Simulation summary

Calculations on Au3SrBa [Amm2] (at a pressure of 6 GPa) with SOGGA yield a DOS near EF (about ±0.2 eV) of 0.460 states/eV per atom.
Calculations on B2 RuV with DFT-HSE06 yield a DOS near EF (about ±0.2 eV) of 1.171 states/eV per atom, a Fermi-surface average of vF of 4.053 10⁵ m/s, a Hill-averaged shear modulus GH of 73.06 GPa, a modulus of elasticity (Hill average) of 202.1 GPa, a second-order elastic constant C11 of 376.5 GPa and a second-order elastic constant C12 of 244.3 GPa.
With DFT (LDA), we obtain for Sc2AsTe [R-3m] (ε_[11-20] = +3%, uniaxial) a DOS near EF (about ±0.2 eV) of 0.469 states/eV per atom, a Fermi-surface average of vF of 4.681 10⁵ m/s, an E(ε) − E(0) of 6.760 meV per atom and a uniaxial normal stress (compression negative) of 3.276 GPa.
With DFT-r2SCAN, we obtain for MoTi2ZrN4 [R3m] ((0001) plane strained biaxially by -0.5%) (remark: doubtful: the average over energy may be far from the value at the Fermi level itself, and can even change the other way) a DOS near EF (about ±0.2 eV) of 0.435 states/eV per atom.
Calculations on VMnFe [P4/nmm] with DFT-PBEsol yield a DOS near EF (about ±0.2 eV) of 1.020 states/eV per atom, a DOS spin polarization near EF of 26.80 %, a largest single-site spin moment (m_max) of 1.917 μB, a MAE per atom (> 0 for easy axis) of 0.007 meV per atom, a K_MCA (> 0 for an easy axis) of 0.099 MJ/m³ and an orbital contribution to the magnetic moment of the most magnetic element of 0.037 μB.
Calculations on NiCo3Ge4 [C2/m] with DFT-r2SCAN yield a DOS near EF (about ±0.2 eV) of 0.441 states/eV per atom, a Hill-averaged shear modulus GH of 88.11 GPa, a modulus of elasticity (Hill average) of 224.2 GPa, a Voigt-Reuss-Hill Poisson ratio ν_VRH of 0.272, a longitudinal wave velocity of the polycrystalline aggregate of 5.793 km/s and a transverse acoustic velocity vT in polycrystalline form of 3.242 km/s.
Calculations on Mg5Eu [C2/m] with DFT-HSE06 yield a DOS near EF (about ±0.2 eV) of 0.422 states/eV per atom, a DOS spin polarization near EF of 12.67 %, a largest single-site spin moment (m_max) of 7.148 μB and a structural energy difference relative to the P6/mmm form of 68.09 meV per atom.
Calculations on MnEu2H6 [P-3m1] with LDA+U yield a DOS near EF (about ±0.2 eV) of 0.595 states/eV per atom, a DOS spin polarization near EF of -77.83 % and a largest single-site spin moment (m_max) of 6.718 μB.